First-principles data

Ba$_{2}$SiSe$_{2}$S$_{2}$ [P2$_{1}$/m, #11] was studied in r²SCAN+rVV10, where its volume equals 28.3 Å^3/atom. Within PBEsol + spin-orbit coupling, YPt2Sn [P63/mmc] is found to have a ħω_p,a of 5.0 eV and a c-axis plasma frequency of 2.9 eV. Within r²SCAN, RbSm$_{2}$CuS$_{4}$ [Cmcm, #63] (at T = 300 K) is found to have an ω at 50% κ$_{ph}$ accumulation (100 nm grains) of 53 cm-1 and an ω at 90% κ$_{ph}$ accumulation (100 nm grains) of 105 cm-1. Within r²SCAN + spin-orbit coupling, SbSBr [Pnma] is found to have an intrinsic Seebeck coefficient at 900 K of -660 μV/K. Within r²SCAN + spin-orbit coupling, holes in Pt$_{5}$TlAs [P4/mmm, #123] (remark: The undoped crystal's own electrons and holes change the coefficient by 10 μV/K or more up to 10²⁰ per cm³ at 300 K, up to 10²¹ at 600 K and up to 10²¹ at 900 K, and the second set's often at heavier doping and lower temperature too. Those values, of which some even have their sign reversed, hang on the overlap, and on giving electrons and holes the same relaxation time. r2SCAN can close a real gap. HSE06 gives these bands no gap) is found to have a maximum power factor divided by relaxation time at 300 K of 0.24 ×10¹⁰ W/(m K² s), a maximum power factor divided by relaxation time at 600 K of 0.52 ×10¹⁰ W/(m K² s) and a maximum power factor divided by relaxation time at 900 K of 0.31 ×10¹⁰ W/(m K² s). Holes in GaAl$_{3}$N$_{4}$ [Cm, #8] was studied in r²SCAN + spin-orbit coupling, where its maximum power factor divided by relaxation time at 300 K equals 13 ×10¹⁰ W/(m K² s), its maximum power factor divided by relaxation time at 600 K equals 40 ×10¹⁰ W/(m K² s) and its maximum power factor divided by relaxation time at 900 K equals 65 ×10¹⁰ W/(m K² s). Na3SrB5O10 [P-1] was studied in r²SCAN, where its electronic dielectric constant equals 2.42, its lattice contribution to the static dielectric constant equals 4.89, its optical index n equals 1.56, its double refraction equals 0.044, its normal-incidence reflectance below the band gap equals 0.047 and its electronic contribution to the polarizability equals 17.0 Å³ per formula unit. Zr$_{3}$Al$_{4}$C$_{6}$ [R$\bar{3}$m, #166] (at T = 600 K) was studied in r²SCAN (remark: metallic, and in good metals electrons carry most of the heat; by r2SCAN, their part is 20 W/(m K) at 300 K; the lattice part leaves out scattering by electrons, so may be too high), where its phonon thermal conductivity equals 10 W/(m·K), its isotopically pure lattice thermal conductivity equals 11 W/(m·K), its polycrystalline lattice thermal conductivity (100 nm grain size) equals 8.2 W/(m·K), its lattice thermal diffusivity equals 3.4 mm²/s, its isochoric heat capacity per unit volume equals 3.08 MJ/(m³ K) and its anharmonic phonon line width in % of frequency (heat-capacity-weighted average) equals 1.6. Within r²SCAN, PdSO$_{4}$ [C2/c, #15] is found to have an electronic dielectric constant of 3.86, a lattice contribution to the static dielectric constant of 1.72, an optical index n of 1.96, a double refraction of 0.209, a normal-incidence reflectance below the band gap of 0.106 and an electronic contribution to the polarizability of 9.93 Å³ per formula unit. Within r²SCAN, Zr$_{6}$ON$_{2}$ [Pnnm, #58] is found to have a plasma frequency ω$_{p}$ of 2.3 eV, a root mean square electron velocity on the Fermi surface of 0.22 ×10⁶ m/s, a spin-summed density of states at the Fermi energy of 0.67 per eV per atom, a dimensionless electron–phonon coupling (EPC) strength λ of 0.62, a λ$_{tr}$ of 0.64 and a phonon energy at which the cumulative transport electron-phonon coupling reaches half its total of 21 meV. LaCuO3 [Ama2] was studied in r²SCAN (remark: signs depend on the cell's orientation), where its piezoelectric modulus d$_{15}$ equals -7.0 pC/N, its piezoelectric modulus d$_{24}$ equals -1.0 pC/N, its piezoelectric modulus d$_{31}$ equals -0.3 pC/N, its piezoelectric modulus d$_{32}$ equals -1.2 pC/N and its piezoelectric modulus d$_{33}$ equals -0.8 pC/N. Ba$_{2}$InTiS$_{5}$ [Cmc2$_{1}$, #36] was studied in r²SCAN+rVV10, where its average self-force constant of Ba equals 80 N/m, its average self-force constant of In equals 173 N/m, its average self-force constant of Ti equals 127 N/m and its average self-force constant of S equals 105 N/m.